[BEEF-vdW] Zr2NbSe6 (#12), freestanding sheet, 1 layer (remark: doubtful): WF = 5.4 eV
[r2SCAN] Fe2Pt2Ni3 (#12), (100) facet, 8.1 Å film: WF = 4.6 eV
[PBEsol] manganese aluminum (MnAl) (#221), (110) facet, 10.3 Å film: WF = 4.8 eV
[r2SCAN] SrMgZnGa2 (I-4m2), (100) surface, 4.4 Å film: WF = 2.9 eV
[HSE06] Ni2Se3 (#167), (10-11) facet, 5.0 Å film: WF = 5.4 eV
[BEEF-vdW] Ca2PtPd (#225), (110) facet, 7.3 Å film: WF = 3.5 eV
[PBEsol] ordered Sn0.25Ge0.75 (#25), (010) facet, 13.7 Å film, hydrogen-capped: WF = 4.3 eV
[mBEEF] Ir2Ni (#139), (001) facet, 10.8 Å film: WF = 5.9 eV
[vdW-DF3-opt2] Mg3RhCu2In3, (10-10) film, about 13 Å thick (on the ordered crystal's own axes), with Cd for the outermost In: WF = 4.2 eV
[BLYP] OsRuP4 (#10), (110) facet, 7.5 Å film: WF = 4.7 eV
[HSE06] RuRh3Co2 (P3m1), (11-20) surface, 5.3 Å film: WF = 4.3 eV
[r2SCAN+SOC] YbRu2Ge2 (#139), (100) facet, 8.4 Å film: WF = 4.3 eV
[HSE06] In2GaAs2Sb (P-3m1), (10-10) surface, 13.6 Å film: WF = 4.6 eV
[rev-vdW-DF2] SbSe (#12), freestanding sheet, 1 layer: WF = 5.0 eV
[MS1] La5NS4 (I4/mmm), (110) surface, 8.6 Å film: WF = 1.9 eV
[PBEsol] Sc4Ru2PdGa (#166), (11-20) facet, 4.5 Å film: WF = 3.4 eV
[r2SCAN] VMo2 (C2/m), (001) surface, 8.7 Å film: WF = 4.6 eV
[r2SCAN] NdRu2Ge2 (#139), (100) facet, 4.2 Å film: WF = 4.3 eV
[BEEF-vdW] Ru4CuAl5 (P4/mmm), (110) surface, 8.5 Å film: WF = 4.9 eV
[HSE06] Nb5Cr4Fe (#123), (101) facet, 12.0 Å film: WF = 3.9 eV
[AM05] VCo3Ga2 (#123), (110) facet, 3.8 Å film: WF = 4.4 eV
[optPBE-vdW] YVN2 (P63/mmc), (11-20) surface, 4.6 Å film: WF = 3.2 eV
[PBEsol] RhTeS2 (R-3m), (11-20) surface, 8.8 Å film: WF = 4.9 eV
[MVS] Pt4PdZn5 (P4/mmm), (101) surface, 11.2 Å film: WF = 4.1 eV
[r2SCAN] Ni2Cu7 (#162), (10-10) facet, 3.7 Å film: WF = 4.4 eV
[HSE06] L12 Pt3Sn, (311) facet, 6.0 Å film: WF = 5.0 eV
[r2SCAN] CaLa2Pd, (100) slab, about 11 Å thick (on the ordered crystal's own axes), with Sr for the outermost Ca: WF = 2.6 eV
[rev-vdW-DF2] Cu2STe (P4mm), sheet, 2 layers (remark: doubtful): WF = 6.3 eV
[r2SCAN+rVV10] yttrium pentaphosphide (YP5) (#11), (001) facet, 15.5 Å film: WF = 3.9 eV
[PBEsol] MnIr2Al4 (R-3m), (0001) surface, 20.1 Å film: WF = 4.2 eV
[GAM] WCo5 (#189), (10-10) facet, 15.1 Å film (remark: doubtful): WF = 4.3 eV
[HISS] YCu2Si2, (100) film, about 8 Å thick, with Au for the outermost Cu: WF = 4.4 eV